DFT results

| formula | space group | functional | hole mass (harmonic mean over directions) [m_e] |
|---|---|---|---|
| rhombohedral gallium scandium aluminum nitride (Ga₂Sc₂AlN₅) | No. 160 | BEEF-vdW | 0.665 |